Computed values

compound, space group, case, theory, remark, result
MnCr2O4, "F-43m, No. 216", "Ge on the Cr site (Ge_{Cr}), 1 in 8", DFT-r2SCAN, "doubtful: the moment doesn't fit the electron count, so bands are partly filled on this k-mesh", net spin magnetic moment per cell 20.16 Bohr magnetons; maximum local spin moment 3.911 Bohr magnetons
SiC, "Cm, No. 8", "Al on the Si site (Al_{Si}) (site 6 of 6), 1 in 12", PBEsol+D3, doubtful, net spin magnetic moment per cell 0.491 Bohr magnetons; maximum local spin moment 0.084 Bohr magnetons
GaAlP2, P3m1, "Si substituting for Ga, 1 in 9", DFT-PBE, doubtful, net spin magnetic moment per cell 0.185 Bohr magnetons; maximum local spin moment 0.007 Bohr magnetons
SbSI, "Pnma, No. 62", "As on the S site (As_{S}), 1 in 8", PBE+D3(BJ), -, net spin magnetic moment per cell 0.997 Bohr magnetons; maximum local spin moment 0.161 Bohr magnetons
ScAlN2, P3m1, "neutral Sc vacancy, 36-atom cell", DFT-PBE, doubtful, net spin magnetic moment per cell 3.001 Bohr magnetons
ordered Ga0.5Al1.5O3, "R3, No. 146", "Ge on the Ga site (Ge_{Ga}), 1 in 4", DFT-r2SCAN, -, net spin magnetic moment per cell 1 Bohr magnetons; maximum local spin moment 0.217 Bohr magnetons
ordered In0.2Al0.8Sb, "Cm, No. 8", "neutral Al-site vacancy (V_{Al}) (site 1 of 4), 30-atom cell", revTPSS, doubtful, net spin magnetic moment per cell 0.994 Bohr magnetons
CrFeO3, "R-3, No. 148", "Co on the Fe site (Co_{Fe}), 1 in 8", PBE+U, -, net spin magnetic moment per cell 15 Bohr magnetons; maximum local spin moment 4.197 Bohr magnetons
Al3PAsSb, "P3m1, No. 156", "Si on the Al site (Si_{Al}) (next to 3 As and 1 Sb), 8.33% Si", DFT (LDA), doubtful, net spin magnetic moment per cell 0.439 Bohr magnetons; maximum local spin moment 0.085 Bohr magnetons
alpha-BiFeO3, -, "Co on the Fe site (Co_{Fe}), 1 in 6", DFT-PBE, -, net spin magnetic moment per cell 0.998 Bohr magnetons; maximum local spin moment 3.697 Bohr magnetons
Sc2In2GaN5, Cm, "C substituting for N (site 4 of 5), 1 in 15", DFT-PBE, -, net spin magnetic moment per cell 0.962 Bohr magnetons; maximum local spin moment 0.139 Bohr magnetons
ordered W0.5Mo0.5O3, "Pc, No. 7", "Ta on the W site (Ta_{W}), 1 in 4", DFT-PBEsol, "doubtful: the moment doesn't fit the electron count, so bands are partly filled on this k-mesh", net spin magnetic moment per cell 0.530 Bohr magnetons; maximum local spin moment 0.054 Bohr magnetons
CoC2N2S2, "C2/m, No. 12", "neutral C antisite on the Co site (C_{Co}), 28-atom cell", r2SCAN+rVV10, doubtful, net spin magnetic moment per cell 3 Bohr magnetons; maximum local spin moment 1.182 Bohr magnetons
GeSi2O6, "C2, No. 5", "N on the O site (N_{O}) (site 2 of 3), 16.7% N", DFT-PBE, -, net spin magnetic moment per cell 1 Bohr magnetons; maximum local spin moment 0.543 Bohr magnetons
LaYNb2O8, "C2, No. 5", "neutral Nb-site vacancy (V_{Nb}) (site 2 of 2), 24-atom cell", DFT-PBEsol, -, net spin magnetic moment per cell 1 Bohr magnetons; maximum local spin moment 0.273 Bohr magnetons
ScAl2N3, "P63mc, No. 186", "neutral N-site vacancy (V_{N}) (next to 1 Al and 3 Sc), 48-atom cell", r2SCAN+rVV10, -, net spin magnetic moment per cell 1 Bohr magnetons; maximum local spin moment 0.079 Bohr magnetons
rocksalt MgS, "Fm-3m, No. 225", "As on the S site (As_{S}), 3.7% As", PBEsol+D3, -, net spin magnetic moment per cell 1 Bohr magnetons; maximum local spin moment 0.214 Bohr magnetons
ordered Ge1.5Si1.5N4, "R3, No. 146", "neutral Ge-site vacancy (V_{Ge}), 28-atom cell", mBJ, -, net spin magnetic moment per cell 4 Bohr magnetons; maximum local spin moment 0.593 Bohr magnetons
Cs2NaInF6 double perovskite, -, "Ca on the Na site (Ca_{Na}), 1 in 4", r2SCAN+rVV10, doubtful, net spin magnetic moment per cell 0.407 Bohr magnetons; maximum local spin moment 0.049 Bohr magnetons
ordered LiGa0.5Al0.5Te2, "I-4, No. 82", "neutral Al-site vacancy (V_{Al}), 32-atom cell", AM05, "doubtful: the moment doesn't fit the electron count, so bands are partly filled on this k-mesh", net spin magnetic moment per cell 0.793 Bohr magnetons; maximum local spin moment 0.196 Bohr magnetons
ordered AlP0.5As0.25Sb0.25, "P-42m, No. 111", "neutral As-site vacancy (V_{As}), 32-atom cell", LAK, doubtful, net spin magnetic moment per cell 0.333 Bohr magnetons; maximum local spin moment 0.013 Bohr magnetons
Ba2ZrTiO6, Fm-3m, "neutral Zr vacancy, 40-atom cell", DFT-PBEsol, "doubtful: the moment doesn't fit the electron count, so bands are partly filled on this k-mesh", net spin magnetic moment per cell 3.334 Bohr magnetons; maximum local spin moment 0.330 Bohr magnetons
ReSTe, "I-4m2, No. 119", "In on the Re site (In_{Re}), 1 in 8", DFT-PBE, "doubtful: the moment doesn't fit the electron count, so bands are partly filled on this k-mesh", net spin magnetic moment per cell 0.778 Bohr magnetons; maximum local spin moment 0.281 Bohr magnetons
In7As6Sb, "R3m, No. 160", "Hg on the In site (Hg_{In}) (site 1 of 7), 14.3% Hg", PBE+D3(BJ), doubtful, net spin magnetic moment per cell 0.242 Bohr magnetons; maximum local spin moment 0.097 Bohr magnetons
β-Ge3N4, P63/m, "Bi substituting for Ge, 1 in 12", DFT-PBE, doubtful, net spin magnetic moment per cell 0.500 Bohr magnetons; maximum local spin moment 0.066 Bohr magnetons
rhombohedral LiNbO3, "R3c, No. 161", "neutral Li-site vacancy (V_{Li}), 40-atom cell", mBJ, -, net spin magnetic moment per cell 1 Bohr magnetons; maximum local spin moment 0.222 Bohr magnetons
ordered Hf0.5Zr0.5S2, "C2/m, No. 12", "Bi on the Zr site (Bi_{Zr}), 25% Bi", DFT-r2SCAN, doubtful, net spin magnetic moment per cell 0.124 Bohr magnetons; maximum local spin moment 0.011 Bohr magnetons
marcasite FeS2, "Pnnm, No. 58", "Cl on the S site (Cl_{S}), under +2% of biaxial strain in the (001) plane, 1 in 16", RPBE, -, net spin magnetic moment per cell 0.999 Bohr magnetons; maximum local spin moment 0.303 Bohr magnetons
CuCrS2, R3m, "Br substituting for S (6-fold site), 1 in 14", DFT (LDA), "doubtful: the moment doesn't fit the electron count, so bands are partly filled on this k-mesh", net spin magnetic moment per cell 21.74 Bohr magnetons; maximum local spin moment 3.305 Bohr magnetons
In2GaN3, P3m1, "neutral In vacancy (site 1 of 4), 36-atom cell", DFT-r2SCAN, -, net spin magnetic moment per cell 3 Bohr magnetons; maximum local spin moment 0.521 Bohr magnetons
MgZnGeO4, "Imma, No. 74", "Cu on the Zn site (Cu_{Zn}), 1 in 4", DFT-PBEsol, -, net spin magnetic moment per cell 0.999 Bohr magnetons; maximum local spin moment 0.602 Bohr magnetons
ordered Hf0.2Zr0.8O2, "I4/mmm, No. 139", "Y on the Zr site (Y_{Zr}) (site 1 of 2), 25% Y", DFT-PBEsol, doubtful, net spin magnetic moment per cell 0.399 Bohr magnetons; maximum local spin moment 0.095 Bohr magnetons